| Compound | Space group | System | Functional | Remark | Result |
|---|---|---|---|---|---|
| Ge$_{7}$Si$_{2}$C$_{3}$ | #8 | neutral C monovacancy (V$_{\mathrm{C}}$) (site 2 of 3), 36-site supercell, all Δμ = 0 relative to the elemental phases | r²SCAN+SOC | doubtful: it includes the strain energy of another functional's geometry | E$_{form}$ 1.03 eV |
| CoRhSrSi$_{2}$ | #119 | (1 0 0) face, 4.0 Å thick film | HSE06 | - | density of electronic states g(E) within roughly 0.2 eV on either side of the Fermi level 0.513 states/eV per atom |
| CoZr$_{2}$Si$_{2}$ | #12 | (0 1 0) face, 7.7 Å thick film | r²SCAN | - | E$_{vac}$ − E$_{F}$ 4.19 eV |
| ordered Ga$_{0.5}$In$_{0.5}$As | #26 | (1 1 0) face, 7.2 Å thick film | PBEsol | - | γ$_{surf}$ 0.50 J m⁻² |
| LaNiGe3 | I4mm | - | HSE06 | doubtful: it includes the strain energy of another functional's geometry | ΔH$_{f}$ -0.67 eV per atom |
| GaAl$_{2}$P$_{3}$ | #12 | - | r²SCAN | - | atomic volume 16.3 Å^3/atom |
| NiNb$_{2}$As | #11 | (0 1 0) face, 7.2 Å thick film | PBEsol | - | E$_{vac}$ − E$_{F}$ 4.03 eV |
| ordered Ba$_{0.5}$Ca$_{1.5}$Ge | #26 | (1 1 0) face, 13.0 Å thick film | HSE12+SOC | - | calculated minimum direct band gap 0.744 eV |
| GaIn$_{2}$SbP$_{2}$ | #12 | - | r²SCAN | - | density of electronic states g(E) within roughly 0.4 eV on either side of the Fermi level 0.380 states/eV per atom; mixing enthalpy with respect to C2/m In$_{2}$GaSb$_{3}$ and C2/m In$_{2}$GaP$_{3}$ 15.69 meV atom⁻¹ |
| Bi$_{2}$Ba$_{2}$O$_{7}$ | #74 | Cs incorporated on the Ba sublattice (Cs$_{\mathrm{Ba}}$) (site 2 of 2), 1/8 substitution | r²SCAN | - | calculated largest E$_{g}$ near the Fermi energy 0.666 eV; calculated energy of the lowest unoccupied state relative to the highest occupied state 0.000 eV |
| ScInCrO6 | Fmm2 | - | GW (G0W0@r²SCAN) | - | calculated bandgap energy 3.64 eV |
| KCrS$_{2}$ (potassium chromium disulfide) | #160 | neutral interstitial K (K$_{\mathrm{i}}$), 28-site supercell | r²SCAN | - | net spin magnetisation per cell 22 μ_B; max. atomic spin moment m$_{s}$ 3.149 μ_B |
| PdAuSb2 | - | (10-10) film, about 15 Å thick | optB86b-vdW | - | density of electronic states g(E) within roughly 0.2 eV on either side of the Fermi level 0.462 states/eV per atom |
| ZnRh$_{2}$Sr$_{3}$ | #167 | Ba incorporated on the Sr sublattice (Ba$_{\mathrm{Sr}}$), 1/12 substitution | PET-OMat-S (machine-learned potential) | - | substitution energy E$_{sub}$ 0.13 eV |
| GaNbHf$_{2}$ | #123 | - | r²SCAN | - | density of electronic states g(E) within roughly 0.2 eV on either side of the Fermi level 0.932 states/eV per atom; ⟨v$_{F}$⟩ 3.876 10⁵ m/s |
| Hf2Ta3Si4 | P21/c | (100) surface, 12.8 Å film | v2-sregTM | doubtful: the average over energy may be far from the value at the Fermi level itself, and can even change the other way | density of electronic states g(E) within roughly 0.2 eV on either side of the Fermi level 0.393 states/eV per atom |
| Ni$_{2}$Ta$_{3}$ | #139 | neutral Ta monovacancy (V$_{\mathrm{Ta}}$) (13-fold site), supercell of 25 atoms, under tantalum-rich conditions | r²SCAN | - | E$_{form}$ 3.55 eV |
| In$_{2}$YRbI$_{6}$ | #146 | - | HSE06 | - | ΔH$_{f}$ -1.26 eV per atom |
| AgInBaSSe$_{2}$ | #63 | - | r²SCAN | - | hole conductivity effective mass (directional harmonic mean) 0.872 m₀ |
| Cu3AsS4 | I-42m | Sn substituting for As, 1 in 4 | r²SCAN | - | cell length a 5.280 Å; lattice parameter c 10.56 Å; average distance from the dopant site to its 4 nearest neighbors 2.413 Å; relative change in volume per atom 1.550 % |
| Zn4O3S | I-42m | - | HSE12s | - | calculated bandgap energy 2.65 eV |
| NiYP$_{2}$ | #119 | (1 0 0) face, 5.7 Å thick film | HSE06 | doubtful: it includes the strain energy of another functional's geometry | γ$_{surf}$ 1.69 J m⁻² |
| KB$_{2}$SbO$_{6}$ | #148 | Mo incorporated on the Sb sublattice (Mo$_{\mathrm{Sb}}$), 1/4 substitution | PBEsol | doubtful: two programs disagree under PBEsol | substitution energy E$_{sub}$ -0.96 eV |
| HNiOCl | #186 | (11$\bar{2}$0) face, 8.3 Å thick film | HISS | doubtful: it includes the strain energy of another functional's geometry | γ$_{surf}$ 0.37 J m⁻² |
| NiHfGe | #186 | - | PET-OMat-S (machine-learned potential) | - | bulk modulus 141 GPa |
| Tl$_{3}$Cs$_{2}$Cl$_{5}$ | #12 | - | MACE-MPA-0 (machine-learned potential) | - | G$_{VRH}$ 5.15 GPa; modulus of elasticity (Hill average) 13.75 GPa; Poisson's ratio (Voigt–Reuss–Hill average) 0.334; polycrystalline longitudinal sound velocity 2.150 km/s; v$_{t}$ (polycrystal) 1.074 km/s; θ$_{D}$ from the mean sound velocity 105.5 K |
| YLaNa$_{2}$Se$_{4}$ | #10 | Br incorporated on the Se sublattice (Br$_{\mathrm{Se}}$) (next to 1 La, 3 Na and 2 Y), 1/16 substitution | r²SCAN | doubtful | net spin magnetisation per cell 0.352 μ_B; max. atomic spin moment m$_{s}$ 0.034 μ_B |
| Ta6Ru7 | R-3m | - | HISS | - | density of electronic states g(E) within roughly 0.4 eV on either side of the Fermi level 0.894 states/eV per atom |
| W$_{3}$Ta$_{2}$Ti | #123 | - | r²SCAN | - | density of electronic states g(E) within roughly 0.4 eV on either side of the Fermi level 1.027 states/eV per atom |
| Re2SSeTe2 | P-1 | sheet, 2 layers | rVV10 | - | E$_{vac}$ − E$_{VBM}$ 5.06 eV |
| ordered Hf$_{0.5}$Zr$_{0.5}$As$_{0.5}$P$_{0.5}$ | #164 | neutral Hf monovacancy (V$_{\mathrm{Hf}}$), 32-site supercell, all Δμ = 0 relative to the elemental phases | MS-PBEl | doubtful: it includes the strain energy of another functional's geometry | E$_{form}$ 3.41 eV |
| Ga$_{3}$Co$_{7}$ | #12 | - | r²SCAN | doubtful | atomic volume 11.6 Å^3/atom |